When Li substituting for Co in Co2FeSi [Fm-3m] (1 in 16) is calculated with GAM, the near-Fermi-level density of states (DOS, window half-width ≈ 0.4 eV) is 0.614 states/eV per atom, the spin polarisation of the electronic states near the Fermi level is -49.54 %, the net μ_spin per cell is 44.2 μB and the highest spin magnetic moment among all atomic sites is 2.972 μB. When a (110) slab of HfFeRhAl [F-43m, no. 216] (10.8 Å film) is calculated with r2SCAN meta-GGA, the near-Fermi-level density of states (DOS, window half-width ≈ 0.2 eV) is 0.355 states/eV per atom, the spin polarisation of the electronic states near the Fermi level is -8.01 % and the highest spin magnetic moment among all atomic sites is 2.303 μB. We ran r²SCAN+SOC on a neutral Pd vacancy defect (Vac(Pd)) in PtPd3Cu3 [R-3, no. 148] (28-atom cell) and found that its near-Fermi-level density of states (DOS, window half-width ≈ 0.4 eV) is 0.823 states/eV per atom. We ran WC on a neutral La-on-Au antisite in Ca3LaAu4 [Im-3m] (32-atom cell, from the pure elements) (remark: doubtful: it includes the strain energy of another functional's geometry) and found that its ΔEf is 2.19 eV. When a Pb-on-Sc substitution (Pb(Sc)) in thortveitite-type Sc2Ge2O7 [C2/m, no. 12] (1 in 6) is calculated with r2SCAN meta-GGA, the net μ_spin per cell is 1 μB and the highest spin magnetic moment among all atomic sites is 0.198 μB. We ran DFT (PBEsol) on neutral H at an interstitial site (H(i)) in Sr3CuSn3 [P-1, no. 2] (28-atom cell) and found that its near-Fermi-level density of states (DOS, window half-width ≈ 0.4 eV) is 0.397 states/eV per atom. When NiAu7 [Fm-3m, no. 225] is calculated with DFT-LDA (remark: doubtful: the average over energy may be far from the value at the Fermi level itself, and can even change the other way), the near-Fermi-level density of states (DOS, window half-width ≈ 0.4 eV) is 0.514 states/eV per atom. When Hf4ZrSe10 [C2/m, no. 12] is calculated with rVV10, the V/N is 25.8 Å^3/atom. We ran DFT (PBEsol) on a (100) slab of Pd3Bi [Pmma, no. 51] (11.7 Å film) and found that its work function φ is 4.64 eV. When MgZrCu4 [F-43m, no. 216] is calculated with WC, the near-Fermi-level density of states (DOS, window half-width ≈ 0.4 eV) is 0.495 states/eV per atom. We ran r2SCAN meta-GGA on ZrTiCu2Si4 [P4mm, no. 99] and found that its near-Fermi-level density of states (DOS, window half-width ≈ 0.4 eV) is 0.395 states/eV per atom. When the (100) surface of Ni5In [Cmmm] (5.5 Å film) is calculated with r2SCAN meta-GGA (remark: doubtful), the E_surf is 2.00 J m-2.